formula, symmetry, theory, result
ScCu6Ga4 intermetallic, P-6m2, r2SCAN, unscreened intraband plasma energy 5.52 eV; minimum unscreened ħω_p over polarizations 5.20 eV; lowest plasmon energy 14.33 eV; localized surface plasmon resonance quality factor −ε1/ε2 at 633 nm 0.31; solar-weighted absorptance of an optically thick sample 33 %; luminous transmittance of a 10 nm thick film 22 %
Cu4 P10 Sb1, R3m, r2SCAN, ρλ product along the least favorable axis 73.4 ×10⁻¹⁶ Ω m²
BiAm3Ru4O14 (bismuth americium ruthenium oxide), R-3m, r2SCAN, shortest Ru–O distance 1.99 Å; shortest Am–O distance 2.22 Å; shortest Bi–O distance 2.26 Å
CrMnSb2 (chromium manganese antimonide), P-3m1, r2SCAN, unscreened intraband plasma energy 4.44 eV; minimum unscreened ħω_p over polarizations 4.30 eV; lowest plasmon energy 16.50 eV; solar-weighted absorptance of an optically thick sample 48 %; luminous transmittance of a 10 nm thick film 30 %; width of the energy range where the principal components of Re ε differ in sign 0.00 eV
BiCdNpO6, P-31c, r2SCAN shifted to the HSE06 gap, static index of refraction (electronic only) 2.40; high-frequency dielectric constant 5.77; real refractive index (589 nm) 2.59; Δn (long-wavelength limit) 0.048; birefringence value (Δn) at λ = 589 nm 0.032; absorption threshold for vertical transitions at α = 1 μm⁻¹ 2.84 eV
KNa2In3Cl6, C2/m, HSE06, "computed smallest direct band-gap energy Eg,dir 3.50 eV; computed electronic band gap Eg with SOC included 3.37 eV"
Ba2PdPt4Sn3 intermetallic, P-4m2, r2SCAN, Fermi-level DOS projected onto Ba 5d orbitals (per eV per Ba atom) 0.43; Fermi-level DOS projected onto Pd 4d orbitals (per eV per Pd atom) 0.50; Fermi-level DOS projected onto Pt 5d orbitals (per eV per Pt atom) 0.35; Fermi-level DOS projected onto Sn 5s orbitals (per eV per Sn atom) 0.066; Fermi-level DOS projected onto Sn 5p orbitals (per eV per Sn atom) 0.56
BaCuBi intermetallic, P63/mmc, r2SCAN+rVV10, average QTAIM atomic volume of Ba 28.6 Å³; average QTAIM atomic volume of Cu 21.8 Å³; average QTAIM atomic volume of Bi 40.4 Å³